Calculated properties

formula & system & method & remark & ΔE of fission into supported clusters of size 3 and 3 [eV] \\
\hline
Cu_n cluster (n = 6) adsorbed on a 1T-phase PtSe$_2$ monolayer & lowest form found, unreacted with the surface & r²SCAN+rVV10 & this method missed its lab check; rests on an intact structure that is metastable against reacting with the surface & 2.16 \\